Simulation summary

compound, system, theory, remark, result
regular As-As bond with added NH near the interface of Al2O3 on As-terminated GaAs(001), "1.0 Å into the GaAs from interface 1, the upper As-terminated (001) face of GaAs against Al2O3", r²SCAN, one site in one model; a lower structure may be missing; the passivant doesn't stay bonded at the defect; includes a wider rearrangement of the stack; not checked against measurements, binding energy (positive if bound) relative to a free NH radical (charge -1 before and after) 5.05 eV; binding energy (positive if bound) relative to a free NH radical (Fermi level at the VBM of GaAs) 3.83 eV; binding energy (positive if bound) relative to a free NH radical (Fermi level at mid-gap of GaAs) 4.58 eV; binding energy (positive if bound) relative to a free NH radical (Fermi level at the CBM of GaAs) 5.44 eV
single oxygen vacancy with an added NH unit near the amorphous SiO2/amorphous InGaZnO4 heterointerface, 0.3 Å into the amorphous SiO2 from interface 1, HSE, one site in one model; the passivant doesn't stay bonded at the defect; not checked against measurements, binding energy (positive if bound) relative to a free NH radical (charge +1 before and after) 5.24 eV